DFT-HSE06 run on amorphous indium-gallium oxide (1:5 In:Ga), O vacancy (charge +1; the missing O was bonded to 1 In and 2 Ga; nearest metals Ga at 1.7 Å, In at 1.9 Å, Ga at 2.3 Å, Ga at 3.2 Å and Ga at 3.4 Å) (remark: not checked against measurements; a learned potential made the glass) finished: energy relative to the mean of the two neighbouring charge states (positive if this form is never stable) = 0.71 eV
HSE06 on r2SCAN geometries run on silicon (Si) (Fd-3m), ordered Ge-for-Si substitution (1 per 8 Si sites), neutral Si7Ge cell of symmetry P-43m, in tension along [111], other stresses relaxed (remark: on a coarse k-mesh that may miss the band edges) finished: band gap (from the highest filled to the lowest empty level, so zero if the guest adds carriers, at r2SCAN's highest stress) = 0.00 eV
ωB97M(2)//PBE0-D3(BJ) run on the gas-phase reaction Al(iPr-amd)I2 → Al(iPr-amd)I + I, iPr-amd: N,N'-diisopropylacetamidinate (remark: not checked against measurements) finished: reaction enthalpy at 298 K = 368.9 kJ/mol
r2SCAN on r2SCAN+rVV10 geometries run on bare Ge(100) slab with p(2×2) dimer buckling, O atom (bonded to 3 Ge of the surface) of reacted O2 (split into 2 × O (on Ge)), coverage 0.78 per nm² (remark: other products may be lower) finished: Bader charge of O (ground state) = -1.29 e, Bader charge of O (with the core hole, counting its charge) = -0.83 e, adsorbate's gain of Bader electrons with the core hole (which overstates the charge transfer) = 0.51
DFT-r2SCAN run on amorphous InGaZnO4 (cooled at 3 K/ps), Ga atom (bonded to 4 O; 3.25 Å from the defect) at an O vacancy (charge +2; the missing O was bonded to 1 In, 1 Ga and 2 Zn; nearest metals Zn at 1.8 Å, Zn at 1.8 Å, Ga at 2.7 Å, In at 3.0 Å and Zn at 3.0 Å) (remark: not checked against measurements; a learned potential made the glass; includes a lasting rearrangement of the glass; without the cell's charged background, about 0.2 eV higher per unit of positive charge; with the core hole its sign may differ) finished: initial-state Ga 1s binding-energy shift (relative to its element's mean in the defect-free film) = -0.05 eV, initial-state Ga 1s binding-energy shift (relative to the same atom without the defect) = 0.14 eV
DFT-PBEsol run on rocksalt titanium nitride, interstitial O (O_{i}) diffusion, path: the lowest for long-range travel (remark: not checked against measurements) finished: migration barrier = 1.14 eV, migration volume (positive if pressure raises the barrier) = 0.6 Å³, slope of the migration barrier with tensile biaxial strain in the (001) plane = -18 meV/%, slope of the migration barrier with tensile strain under uniaxial stress along [100] = -8 meV/%
DFT-r2SCAN run on monoclinic gallium oxide, Mg_{Ga}-H_{i} associate, charge 0, on the Ga site with 6 O at 1.94 to 2.07 Å finished: Bader charge of O (mean over 3 atoms 2.8 Å from the defect's centre) = -1.32 e, Bader charge of O (one atom 3.3 Å from the defect's centre) = -1.31 e, Bader charge of Ga (one atom 3.4 Å from the defect's centre) = 1.89 e, Bader charge of O (one atom 3.4 Å from the defect's centre) = -1.35 e, Bader charge of O (one atom 3.6 Å from the defect's centre) = -1.31 e, Bader charge of Ga (one atom 3.8 Å from the defect's centre) = 2.00 e
DD-r2SCAN run on 4H-silicon carbide (P6_3mc), Cl_{C}-Vac_{C} associate, on the hexagonal site of C and the hexagonal site of C, net spin 1 μB at charge 0 and 0 μB at charge -1 (remark: such values missed their lab check) finished: relaxation energy (charge 0, from the geometry of charge -1) = 0.59 eV, Huang Rhys factor (charge 0, from the geometry of charge -1) = 9.1, effective phonon energy (charge 0, along the 0/-1 configuration coordinate) = 60 meV, relaxation energy (charge -1, from the geometry of charge 0) = 0.46 eV, Huang Rhys factor (charge -1, from the geometry of charge 0) = 6.8, effective phonon energy (charge -1, along the 0/-1 configuration coordinate) = 61 meV
r2SCAN-D4//ωB97X-D3(BJ) run on the gas-phase dissociation TiF4(NH3) → TiF3(NH3) + F (remark: not checked against measurements) finished: bond dissociation energy at 0 K = 5.92 eV
ωB97X-D3(BJ) run on gaseous Ga(OH)3, name: trihydroxogallium finished: zero-point energy = 1.118 eV, lowest harmonic wavenumber = 174 cm-1, highest harmonic wavenumber = 3906 cm-1
r2SCAN + defect scattering theory run on zirconium trialuminide (Al3Zr) (Pm-3m), Zr_{i} center (remark: not checked against measurements) finished: residual resistivity in the dilute limit = 15.1 μΩ cm per at.%
transition-state theory on optB88-vdW//r2SCAN+rVV10 run on Ru (0001), bare, reaction Hf(NO3)4 → HfN4O12* (with its ring open) at a full inhibitor layer of aniline (bound by aniline → C6H6N* + ½ H2; 1.9 per nm²), 1.57 nm² cell, gas at 10 Pa (remark: not checked against measurements; from a constrained structure, not a true saddle; with estimated vibrations) finished: Arrhenius activation energy of the reaction from the adsorbed state (250 °C) = 0.01 eV, log10 of the rate constant of the reaction from the adsorbed state in s⁻¹ (250 °C) = 13.0, log10 of the reverse rate constant in s⁻¹ (250 °C) = -0.7, log10 of the reaction probability per collision (250 °C) = 0.0